Computed values

Calculations on an ordered monolayer of the phosphonic acid C8H19O3P (R-PO(OH)2 → RPO3* + H2, R = octyl) on bare Co(0001) surface (surface density 3.17 molecules per nm², 1 in each cell) with r²SCAN+rVV10 on rev-vdW-DF2 geometries (remark: not checked against measurements; uncertain by about 0.2 μB) yield an adsorbate-induced shift in the spin moment of the FM slab of 0.8 μB per molecule.